First-principles data

DFT (r2SCAN) run on MoSi2 (C11b), (114)[1-10] symmetric tilt GB, Mn on Mo site, one solute atom per 0.81 nm² (remark: not checked against measurements) finished: energy of the solute at its most stable segregation site minus that on a substitutional site in bulk MoSi2 = -0.84 eV
DFT (r2SCAN) run on tetragonal MoSi2(110) ∥ Ru(0001) coincidence interface with C on an Si site, one solute atom per 1.24 nm², matched at 7:19 surface cells, rotated by 4.2°, Ru strained by 1.6% and 1.3% (remark: not checked against measurements; an idealized interface, with no sites tried inside the Ru; the solute relaxes over 1 Å off that site) finished: energy of the solute at its most stable segregation site minus that on a substitutional site in bulk MoSi2 = -1.55 eV
DFT (r2SCAN) run on As substituting for Si at the coincidence interface of tetragonal MoSi2(110) with Ti-terminated TiN(111), one solute atom per 0.71 nm², matched at 4:9 surface cells, rotated by 0.1°, TiN strained by 0.9% and 0.6% (remark: not checked against measurements; an idealized interface, with no sites tried inside the TiN) finished: energy of the solute at its most stable segregation site minus that on a substitutional site in bulk MoSi2 = -0.41 eV